Computed values

Mg₂Pt [I4/mcm, #140], substitutional Al impurity at the Mg site (AlMg), 1 in every 16 substituted | SevenNet-0 (machine-learned potential) | substitutional energy: -0.4 eV
nickel germanide [P2₁3, #198] | r2SCAN | length of lattice vector a: 4.670 Å | density: 8.563 g/cc | avg. NN distance r_NN: 2.425 Å | mean interatomic distance between germanium and its 7 nearest neighbouring atoms: 2.504 Å
Y₂SnTe₄ (001) [C2/m, #12], 20.3 Å slab | PET-MAD-S 1.6 (machine-learned potential) | surface energy: 0.9 J m-2
HfNb2WC4 [Cm] | PBEsol | N(E) within ~0.4 eV of E_F: 0.336 states/eV per atom | Hill-averaged shear modulus G_H: 215.2 GPa | Young's modulus E in the Hill approximation: 527.0 GPa | VRH Poisson's ratio: 0.225 | longitudinal wave velocity of the polycrystalline aggregate: 7.353 km/s | transverse sound velocity v_t of the polycrystalline aggregate: 4.381 km/s